With HSE06 hybrid DFT, we obtain for monoclinic CuAuI4 (P2/c) (NM calculation) a ΔEf of -0.17 eV/atom.
With r2SCAN meta-GGA, we obtain for orthorhombic KFeTi2O6 (Immm) a net spin moment of 0.00 μB/atom.
With DFT (PBEsol), we obtain for rocksalt LaTe an electron-phonon-coupling-weighted log-average phonon energy of 8.5 meV, a London magnetic penetration depth of the defect-free crystal of 47 nm, a coherence length ξ of the defect-free superconductor of 2985 nm and a product λ⟨ω²⟩ of EPC constant and mean square phonon frequency of 49 meV².
With r2SCAN0, we obtain for orthorhombic AcP3O9 (C2221) a calculated direct gap Eg^dir of 8.47 eV, a crystal density of 4.03 g/cc and a decomposition energy ΔEd (compound minus competing phases) of -13 meV atom⁻¹.
With r2SCAN+U, we obtain for monoclinic Co3F8 (C2/m) a net spin moment of 0.45 μB/atom.
Calculations on VBrCl2 (C2/m) with DFT (PBE) yield an atomic volume of 29.9 Å^3/atom.
With r2SCAN+rVV10, we obtain for HgTaOF4 (C2) a net spin moment of 0.00 μB/atom.
With DD-r2SCANH with spin-orbit coupling, we obtain for tetragonal K2LaClF4 (P4/mmm) a calculated band gap of 9.23 eV.
With r2SCAN meta-GGA, we obtain for rhombohedral GdCl3 (R-3c) a bulk elastic modulus of 16 GPa.
With r2SCAN+rVV10, we obtain for cubic PaON (F-43m) a net spin moment of 0.00 μB/atom.
Calculations on MgSiO3 post-perovskite with HSE06 hybrid DFT yield a ΔEf of -2.68 eV/atom. In the lab, MgSiO3 (enstatite, Pbca) shows a formation enthalpy of -1547.8 kJ/mol (298 K).
Calculations on tetragonal Eu2CoSi2O7 (P-421m) with r2SCAN+U yield an atomic volume of 13.8 Å^3/atom.
With DFT (PBE), we obtain for β-ZrNiH (Cmcm) a modulus of rigidity (G) of 38 GPa and a modulus of elasticity of 104 GPa.
Calculations on V2GeC MAX phase with r2SCAN meta-GGA yield a bulk elastic modulus of 196 GPa. In experiments on it, the bulk modulus is 165 GPa (MAX phase).
Calculations on Sr2NiIrO6 (I4/m) with r2SCAN+U yield a largest site-resolved magnetic moment of 1.71 μ_B, a volume magnetization μ0M of 0.00 T and an energy advantage of parallel spin alignment over the best alternative arrangement of -9 meV per magnetic atom.
With r2SCAN+rVV10, we obtain for hexagonal LuAcCl6 (P-6) a net spin moment of 0.00 μB/atom.